DFT results

Calculations on MoCl4* → MoCl3* + Cl* on Mo(110) already carrying 6.2 × 10¹⁴ O adatoms/cm² (1.12 nm² surface supercell) with rev-vdW-DF2 (remark: the layer rearranges into a higher form than its reference, and a lower one may exist) yield a Mo-Cl distance in the transition state (breaking bond) of 3.19 Å, a magnitude of the transition state's imaginary frequency (rigid slab) of 98 cm-1, a net Bader charge on the adsorbate in the transition state of -1.48 e and a zero-point correction to the forward barrier of -0.02 eV.
With rev-vdW-DF2, we obtain for the reaction MoNCl4* + H* → MoNCl3* + HCl* on Mo/N-terminated β-Mo2N(001) (remark: the saddle is only one stage's, and another may be higher; DFT didn't follow the whole path; the saddle is mainly another motion than the bond's breaking) a Mo-Cl distance in the transition state (breaking bond) of 2.75 Å, a Cl-H distance in the transition state (forming bond) of 1.35 Å, a magnitude of the transition state's imaginary frequency (rigid slab) of 221 cm-1, a net Bader charge on the adsorbate in the transition state of -1.97 e and a zero-point correction to the forward barrier of 0.00 eV.
Calculations on the step MoCl2* + H* → MoCl* + HCl* on the Si-terminated (112) facet of the tetragonal phase of MoSi2 with rev-vdW-DF2 yield a Mo-Cl distance in the transition state (breaking bond) of 3.10 Å, a Cl-H distance in the transition state (forming bond) of 1.31 Å, a magnitude of the transition state's imaginary frequency (rigid slab) of 36 cm-1, a net Bader charge on the adsorbate in the transition state of -0.05 e and a zero-point correction to the forward barrier of -0.02 eV.
With rev-vdW-DF2, we obtain for the reaction MoO2Cl2* + Si* → MoO2Cl* + SiCl* on Si-terminated Mo3Si(110) (remark: the barrier may be too low, as DFT didn't follow the whole path) a Mo-Cl distance in the transition state (breaking bond) of 3.60 Å, a Cl-Si distance in the transition state (forming bond) of 2.19 Å, a magnitude of the transition state's imaginary frequency (rigid slab) of 37 cm-1, a net Bader charge on the adsorbate in the transition state of -2.55 e and a zero-point correction to the forward barrier of 0.00 eV.
With rev-vdW-DF2, we obtain for the surface reaction MoO2Cl2_ads + Si_ads → MoO2Cl_ads + SiCl_ads on Si-terminated Mo5Si3(110) a Mo-Cl distance in the transition state (breaking bond) of 4.17 Å, a Cl-Si distance in the transition state (forming bond) of 2.16 Å, a magnitude of the transition state's imaginary frequency (rigid slab) of 50 cm-1, a net Bader charge on the adsorbate in the transition state of -1.77 e and a zero-point correction to the forward barrier of -0.03 eV.